compound  space group  case  method  remark  result  observed
N_S in free-standing monolayer 2H-MoS2 under 2% biaxial compressive strain  -  -  dielectric-dependent range-separated hybrid r2SCAN  such values missed their lab check  (0/+1) thermodynamic transition level above the valence band edge 0.10 eV; (0/+1) thermodynamic transition level below the conduction band edge 2.91 eV; vacuum-referenced (+1/0) charge transition level -6.47 eV; (−1/0) thermodynamic transition level above the valence band edge 1.31 eV; (−1/0) thermodynamic transition level below the conduction band edge 1.70 eV; vacuum-referenced (0/-1) charge transition level -5.27 eV  -
β-trisilicon tetranitride  -  Pt on the Si site (Pt(Si))  G₀W₀@r2SCAN + r2SCAN relaxation energies  spin-orbit coupling matters here, and is left out; less sure for a partly filled d or f shell; the host's gap may be too narrow; not converged with the cell's size; not checked against measurements  (0/+1) thermodynamic transition level above the valence band edge 1.28 eV; (−1/0) thermodynamic transition level above the valence band edge 2.43 eV  -
h-BN  P63/mmc  interstitial Mo  G₀W₀@r2SCAN + r2SCAN+rVV10 relaxation energies  a lower state may be missing; less sure for a partly filled d or f shell; the host's gap may be too narrow; not converged with the cell's size; not checked against measurements  (0/+1) thermodynamic transition level above the valence band edge 3.10 eV  -
Si2ON2  Cmc21  K on Si's site  DD-RSH-CAM  the carriers may be the host's own; a charge may not be stable; the host's gap may be too wide  (+2/+3) thermodynamic transition level above the valence band edge 1.11 eV; (+2/+3) thermodynamic transition level below the conduction band edge 7.00 eV  -
zinc-blende AlAs  F-43m  Ta on Al's site  r2SCAN with HSE06 band edges  spin-orbit coupling matters here, and is left out; less sure for a partly filled d or f shell  (+1/+2) thermodynamic transition level above the valence band edge 0.56 eV; (+1/+2) thermodynamic transition level below the conduction band edge 1.53 eV; (0/+1) thermodynamic transition level above the valence band edge 1.07 eV; (0/+1) thermodynamic transition level below the conduction band edge 1.02 eV  -
diamond cubic Si  Fd-3m  Re on Si's site  DD-RSH-CAM  spin-orbit coupling matters here, and is left out; less sure for a partly filled d or f shell; a charge may not be stable  (0/+1) thermodynamic transition level above the valence band edge 0.09 eV; (0/+1) thermodynamic transition level below the conduction band edge 0.99 eV  Si (Fd-3m): defect level below the conduction band 0.35 eV (single crystal, for Re, donor, DLTS)
Sn on Hf's site in free-standing monolayer 1T-HfS2  -  -  r2SCAN+rVV10  the carrier is lower when delocalised; such values missed their lab check  (0/+2) thermodynamic transition level above the valence band edge -0.72 eV; (0/+2) thermodynamic transition level below the conduction band edge 2.35 eV; vacuum-referenced (+2/0) charge transition level -7.43 eV  -
silicon carbodiimide nitride  Aea2  S on the N site (S(N)), on the 8b site with 1 C neighbours at a mean 1.21 Å  HSE06  the host's gap may be too narrow; this method missed its lab check  (0/+1) thermodynamic transition level above the valence band edge 2.67 eV; (0/+1) thermodynamic transition level below the conduction band edge 3.14 eV; (−1/0) thermodynamic transition level above the valence band edge 3.71 eV; (−1/0) thermodynamic transition level below the conduction band edge 2.10 eV  -
o-hafnium(IV) oxide  Pca21  Au on the Hf site (Au(Hf))  HSE06  spin-orbit coupling matters here, and is left out; less sure for a partly filled d or f shell; the host's gap may be too narrow  (0/+1) thermodynamic transition level above the valence band edge 1.27 eV; (0/+1) thermodynamic transition level below the conduction band edge 4.81 eV; (−1/0) thermodynamic transition level above the valence band edge 1.52 eV; (−1/0) thermodynamic transition level below the conduction band edge 4.56 eV; (−2/−1) thermodynamic transition level above the valence band edge 3.06 eV; (−2/−1) thermodynamic transition level below the conduction band edge 3.02 eV  -
monoclinic zirconium(IV) oxide  -  H interstitial (H(i)), net spin 1 μB at charge 0 and 0 μB at charge -1, in a metastable form at charge -1  HISS  one charge is never the lowest (negative U); this method missed its lab check  (−1/0) thermodynamic transition level above the valence band edge 6.06 eV; (−1/0) thermodynamic transition level below the conduction band edge 0.08 eV  -
Sn at the P site of monolayer black phosphorus (free-standing)  -  -  r2SCAN+rVV10 + SOC  the same atoms are lower as another defect; such values missed their lab check  (0/+1) thermodynamic transition level above the valence band edge -0.89 eV; (0/+1) thermodynamic transition level below the conduction band edge 1.92 eV; vacuum-referenced (+1/0) charge transition level -6.08 eV  -
substitutional Ge on the Sn site in freestanding SnO monolayer  -  -  dielectric-dependent range-separated hybrid r2SCAN  the defect holds the carrier little better than the perfect sheet does; an unsure charge correction; such values missed their lab check  (−2/−1) thermodynamic transition level above the valence band edge 4.69 eV; (−2/−1) thermodynamic transition level below the conduction band edge 0.93 eV; vacuum-referenced (-1/-2) charge transition level -2.36 eV  -
ZnInGaO4  R3m  Ba on Zn's site  DD-RSH-CAM  the carriers may be the host's own; a charge may not be stable; the host's gap may be too wide  (+1/+2) thermodynamic transition level above the valence band edge 0.45 eV; (+1/+2) thermodynamic transition level below the conduction band edge 4.01 eV  -
β-gallium(III) oxide  -  Tc substitutional on Ga, in its lowest form at each charge  HSE06  not checked against measurements  (+1/+2) thermodynamic transition level above the valence band edge 0.86 eV; pressure coefficient of ε(+2/+1) − EV 1 meV/GPa; rate of change with pressure of EC − ET for the (+2/+1) level 45 meV/GPa  -
α-quartz silicon(IV) oxide  -  P on the Si site complexed with a vacancy on the O sublattice (P(Si)–V(O)), net spin 0 μB at charge +1 and 1 μB at charge 0, in a metastable form at charge 0  HISS  this method missed its lab check  (0/+1) thermodynamic transition level above the valence band edge 6.41 eV; (0/+1) thermodynamic transition level below the conduction band edge 2.56 eV  -
free-standing 2H-WSe2 monolayer containing Ta_W beside V_Se  -  -  dielectric-dependent range-separated hybrid r2SCAN  depends on the cell's size; a charge is only barely stable; such values missed their lab check  (0/+1) thermodynamic transition level above the valence band edge 0.03 eV; (0/+1) thermodynamic transition level below the conduction band edge 2.55 eV; vacuum-referenced (+1/0) charge transition level -5.74 eV  -